Calculated properties

Q: What does hybrid DFT (HSE06) give for the BaAg₂HfSe₄ (001) surface (space group I222) (12.7 Å film)?
A: The average nearest-neighbor distance is 2.636 angstrom, the distance between the top and bottom atomic planes of the slab is 11.50 angstrom and the minimum nearest-neighbour distance is 2.503 angstrom.

Task: estimate the DFT-PBEsol result for a (110)-oriented slab of ordered Sr₀.₅Ca₀.₅Ag (about 11 Å thick, with Y for the outermost Ca).
Answer: average nearest-neighbor distance 3.018 angstrom, thickness excluding van der Waals radii 8.496 angstrom and minimum distance d_min from a substitution site to any atom in the rest of the slab 2.883 angstrom

Task: estimate the DFT-PBEsol result for a (110)-oriented slab of Zr₃Ag₅ (about 7 Å thick, with Mg for the outermost Ag).
Answer: average nearest-neighbor distance 2.807 angstrom and thickness excluding van der Waals radii 5.746 angstrom

Q: What does hybrid DFT (HSE06) give for the Li₄SrAs₂ (11-20) surface (space group R-3m) (8.7 Å film)?
A: The average nearest-neighbor distance is 2.594 angstrom, the distance between the top and bottom atomic planes of the slab is 6.800 angstrom and the minimum nearest-neighbour distance is 2.405 angstrom.

Q: What does DFT (r2SCAN) give for the ZrNi₃Ge₂ (10-10) surface (space group P6₃/mmc) (6.8 Å film)?
A: The average nearest-neighbor distance is 2.416 angstrom, the distance between the top and bottom atomic planes of the slab is 5.677 angstrom and the minimum nearest-neighbour distance is 2.307 angstrom.

Task: estimate the DFT-PBEsol result for the Cs₃Bi₂Cl₉ (0001) surface (space group P321) (9.4 Å film).
Answer: average nearest-neighbor distance 2.862 angstrom, distance between the top and bottom atomic planes of the slab 6.211 angstrom and minimum nearest-neighbour distance 2.574 angstrom

Q: What does DFT (r2SCAN) give for the Mg₄Zr₅ (100) surface (space group I4/mmm) (18.8 Å film)?
A: The average nearest-neighbor distance is 3.055 angstrom, the distance between the top and bottom atomic planes of the slab is 17.23 angstrom and the minimum nearest-neighbour distance is 2.847 angstrom.

Q: What does hybrid DFT (HSE06) give for the (001) surface of NaAg2Cl3 (space group I4/mmm) (16.4 Å film)?
A: The average nearest-neighbor distance is 2.782 angstrom, the distance between the top and bottom atomic planes of the slab is 14.18 angstrom and the minimum nearest-neighbour distance is 2.746 angstrom.

Task: estimate the DFT (r2SCAN) result for the Si₂CGe (010) surface (space group Cm) (5.0 Å film).
Answer: average nearest-neighbor distance 1.894 angstrom, distance between the top and bottom atomic planes of the slab 3.796 angstrom and minimum nearest-neighbour distance 1.829 angstrom

Q: What does DFT (r2SCAN) give for the (100) surface of InGa2N2As (space group Imm2) (5.2 Å film)?
A: The average nearest-neighbor distance is 2.052 angstrom, the distance between the top and bottom atomic planes of the slab is 4.644 angstrom and the minimum nearest-neighbour distance is 1.945 angstrom.

Task: estimate the DFT-PBEsol result for the Co₂Ag₃Cu (11-20) surface (space group P3m1) (5.4 Å film).
Answer: average nearest-neighbor distance 2.437 angstrom, distance between the top and bottom atomic planes of the slab 4.345 angstrom and minimum nearest-neighbour distance 2.170 angstrom

Q: What does DFT (r2SCAN) give for the Ca₂Pt₂In (100) surface (space group C2/c) (4.8 Å film)?
A: The average nearest-neighbor distance is 2.715 angstrom, the distance between the top and bottom atomic planes of the slab is 2.975 angstrom and the minimum nearest-neighbour distance is 2.667 angstrom.

Task: estimate the DFT (r2SCAN) result for the (110) surface of Pt4PdZn5 (space group P4/mmm) (8.0 Å film).
Answer: average nearest-neighbor distance 2.618 angstrom, distance between the top and bottom atomic planes of the slab 6.239 angstrom and minimum nearest-neighbour distance 2.585 angstrom

Task: estimate the DFT-PBEsol result for the VGe₂O₆ (001) surface (space group C2/c) (7.8 Å film).
Answer: average nearest-neighbor distance 1.742 angstrom, distance between the top and bottom atomic planes of the slab 8.175 angstrom and minimum nearest-neighbour distance 1.651 angstrom

Q: What does DFT (r2SCAN) give for the TiWN (110) surface (space group I4₁md) (7.4 Å film)?
A: The average nearest-neighbor distance is 1.991 angstrom, the distance between the top and bottom atomic planes of the slab is 6.090 angstrom and the minimum nearest-neighbour distance is 1.858 angstrom.

Q: What does DFT-PBEsol give for the (11-20) surface of Mn2Fe2Co (space group R3m) (7.3 Å film) (remark: doubtful)?
A: The average nearest-neighbor distance is 2.371 angstrom, the distance between the top and bottom atomic planes of the slab is 6.249 angstrom and the minimum nearest-neighbour distance is 2.342 angstrom.